PBEsol gives Ti3As3Te (I-43m, #217) a bulk modulus K of 89 GPa.
r2SCAN gives Sr4NiPd3B4N4 (Pccm) a bulk modulus K of 112 GPa.
r2SCAN predicts that Hf3Au4Sn4 (Cm, #8) has a bulk modulus K of 106 GPa.
r2SCAN predicts that MoNiPd (Pmmn, #59) has a bulk modulus K of 246 GPa.
r2SCAN gives Mg2RuIrSi2 (P-4m2, #115) a bulk modulus K of 126 GPa.
r2SCAN+rVV10 gives Ca9Bi2Te6 (Cmc21, #36) a bulk modulus K of 37 GPa.
r2SCAN gives LaNi4B (P6/mmm) a bulk modulus K of 154 GPa.
r2SCAN gives Nb2Ga5Ge (P-4m2, #115) a bulk modulus K of 131 GPa.
r2SCAN+rVV10 gives CsCaSiTe3 (P-31m, #162) a bulk modulus K of 24 GPa.
r2SCAN gives MAB phase Mn2AlB2 (Cmmm) a bulk modulus K of 137 GPa.
r2SCAN predicts that OsRh15As8 (P-42m) has a bulk modulus K of 213 GPa.
PBEsol gives Ba2PtAu2 (Cmcm, #63) a bulk modulus K of 47 GPa.
r2SCAN gives Ti7V2PbSnC8 (P3m1, #156) a bulk modulus K of 145 GPa.
r2SCAN predicts that Zr3CoAl5 (P-3m1, #164) has a bulk modulus K of 125 GPa.
r2SCAN gives Os3Te2Se6 (R-3, #148) a bulk modulus K of 93 GPa.
r2SCAN predicts that Ta2SiC (P63/mmc, #194) has a bulk modulus K of 237 GPa.